aqueous SiH(OH)₂-SiH₃ + H2O reaction assisted by NH₃ (Si–Si cleavage in a cluster model of silicon), 3 further explicit waters, etchant at 1 mol/L, associative path
functional: ωB97M-V/SMD//B3LYP-D4
remark: this method missed its lab check; in ωB97M-V/SMD it lies below a neighboring minimum, so is no barrier from that side
free energy of the Si–O bond-forming transition state TS1 relative to the isolated reactants at 25 °C: 44.9 kJ mol⁻¹
G(TS2) − G(separated reactants) for H transfer at 25 °C: 48.5 kJ mol⁻¹

the aqueous cleavage of the Si-H bond of Si-H at a corner of a ten-atom cage cut from silicon and capped with H, as on a (111) face (a cluster model of silicon) by water (helped by H3PO4), 3 further explicit waters, etchant at 1 mol/L, associative path
functional: LC-ωPBE-D3(BJ)/SMD//B3LYP-D4
remark: this method missed its lab check; in ωB97M-V/SMD it lies below a neighboring minimum, so is no barrier from that side
G(TS1) − G(separated reactants) for Si–O bond formation with H transfer at 25 °C: 151.5 kJ mol⁻¹

the aqueous cleavage of the Si-H bond of Si(SiH3)(OH)2-H (a cluster model of silicon) by water (helped by H3PO4), 3 further explicit waters, etchant at 1 mol/L, associative path
functional: r²SCAN-D4/SMD//B3LYP-D4
remark: this method missed its lab check; in ωB97M-V/SMD it lies below a neighboring minimum, so is no barrier from that side
G(TS1) − G(separated reactants) for Si–O bond formation with H transfer at 25 °C: 71.2 kJ mol⁻¹

Hf–O scission reaction between H₃PO₄ and a water-solvated hafnium silicate cluster (HfF₃-OSi(OH)₃), 3 further explicit waters, etchant at 1 mol/L, a path on which the metal first binds the new group
functional: LC-ωPBE-D3(BJ)/SMD//B3LYP-D4
remark: this method missed its lab check; includes the metal's uptake of water; the metal may hold too few waters; forms with a further bridge, which can be much lower, were left out
free energy of the Hf–O bond-forming transition state TS1 relative to the isolated reactants at 25 °C: -46.0 kJ mol⁻¹
Gibbs free energy of the first intermediate (bond intact, new non-water ligand on the metal) relative to the separated reactants at 25 °C: -56.0 kJ mol⁻¹